DFT results

BiAsS3 (Pnma, no. 62) / r²SCAN+rVV10 / mean Bader charge on bismuth atoms 1.41 e / mean Bader charge on arsenic atoms 0.92 e / mean Bader charge on sulfur atoms -0.77 e
LaCrGeO5 (Pbam) / r2SCAN meta-GGA / mean Cr spin magnetic moment including the spin polarization it induces 2.94 μB